{"formula": "ZnAuC₃N₃", "sg": "Ima2", "xc": "DFT-r2SCAN", "formation energy [eV per atom]": 0.22}
{"formula": "KNa2PO4", "sg": "I-42m", "case": "element: Na", "xc": "PET-MAD, harmonic, on a structure that the potential relaxed and DFT didn't", "lowest optical phonon at Γ (negative if imaginary) by a learned potential [cm⁻¹]": 127, "highest phonon at Γ without the LO shift by a learned potential [cm⁻¹]": 980, "lowest phonon among the waves that double the cell (negative if imaginary) by a learned potential [cm⁻¹]": 9, "most imaginary phonon (negative, or 0 if there is none) by a learned potential [cm⁻¹]": 0, "top of the phonon spectrum by a learned potential [cm⁻¹]": 1047, "mean phonon frequency by a learned potential [cm⁻¹]": 376}